Calculated properties

Formula & Symmetry & Case & Theory & Calculated E$_{gap}$ [eV] \\
\hline
Al$_5$GaNi$_6$ & Cmmm, No. 65 & - & HISS & 0.00 \\
ordered Ba$_{0.5}$Ca$_{0.5}$CO$_3$ & P2$_1$/m, No. 11 & (010) surface, 10.4 Å thick film & HSE06 & 5.60 \\
BrCa$_2$H$_3$ & P$\bar{3}$m1, No. 164 & - & BLYP & 1.76 \\
Pt2Cu & I4/mmm & (001) surface, 5.6 Å film & HSE06 & 0.00 \\
Br$_3$K$_2$Tl & Immm, No. 71 & (001) surface, 13.9 Å thick film & HSE06 & 4.36 \\
BiNiTe & Pmn2$_1$, No. 31 & (110) surface, 12.7 Å thick film & r²SCAN & 0.00 \\
RuIr2Co & P4/mmm & - & PBEsol+DMFT & 0.00 \\
ClGdO & P4/nmm, No. 129 & - & PBEsol & 3.05 \\
CdKSnTe$_4$Tl & I222, No. 23 & (010) surface, 12.6 Å thick film & HSE06 & 2.04 \\
Hf$_3$Pt & Pm$\bar{3}$n, No. 223 & - & LDA & 0.00 \\
Cs$_4$H$_{12}$Ni$_2$PdPt & C2/m, No. 12 & - & HSE06 & 0.00 \\
ordered Sn$_{0.4}$Ge$_{0.6}$Se$_{0.2}$Te$_{0.8}$ & Imm2, No. 44 & (010) surface, 12.0 Å thick film & HSE06 & 0.32 \\